First-principles data

Within LDA, MgBeSe2 (space group I-42d) is found to have a hole mass (harmonic mean over directions) of 0.464 m_e. NaLiK2S2 (space group C2, No. 5) was studied in PBEsol+D3(BJ), where its hole mass (harmonic mean over directions) equals 0.934 m_e. Mg4HgSTe4 (space group R3m, No. 160) was studied in PBEsol, where its hole mass (harmonic mean over directions) equals 0.220 m_e. Within TM, LaNbS4 (space group I41/a, No. 88) is found to have a hole mass (harmonic mean over directions) of 1.107 m_e. Cs2RbPF6 (space group Fm-3m, No. 225) was studied in r²SCAN, where its hole mass (harmonic mean over directions) equals 1.761 m_e. Within r²SCAN, InAlBP3 (space group Cm, No. 8) is found to have a hole mass (harmonic mean over directions) of 0.293 m_e, a shear modulus (Hill average) of 59.59 GPa, a Young's modulus (Hill average) of 148.2 GPa, a Poisson's ratio (Hill average) of 0.244 and a Vickers hardness (empirical estimate) of 8.999 GPa. Within MGGAC, Ag4I3Br (space group I-42m) is found to have a hole mass (harmonic mean over directions) of 0.622 m_e. Li3CuCl4 (space group R3m, No. 160) was studied in LDA, where its hole mass (harmonic mean over directions) equals 1.318 m_e, its shear modulus (Hill average) equals 7.11 GPa, its Young's modulus (Hill average) equals 20.13 GPa, its elastic constant C11 equals 54.17 GPa and its elastic constant C12 equals 37.33 GPa.